Calculations on monoclinic AgAl2S3Br (Cm, #8) with HSE06 hybrid DFT yield a mean bond length at the Al site for 4-fold coordination of 2.272 Å.